GGA-PBEsol gives NbTaAs₂P₂ (No. 8) a mean distance from P to its 6 nearest neighbours of 2.645 Å.
GGA-PBE gives Nb₄Ta₄C₅P₃ (No. 8) a mean distance from P to its 6 nearest neighbours of 2.454 Å and a mean distance from C to its 6 nearest neighbours of 2.362 Å.